Ag5Al [Cmmm], (010) surface plane, 12.1 Å thick film by r²SCAN → ⟨dNN⟩ 2.803 Å, film thickness t from the outermost nuclear positions 9.927 Å, shortest nearest-neighbor distance 2.771 Å
IrPt3Si4 [Pm] by MS-B86bl → electronic density of states near the Fermi level (within about 0.4 eV) 0.222 states/eV per atom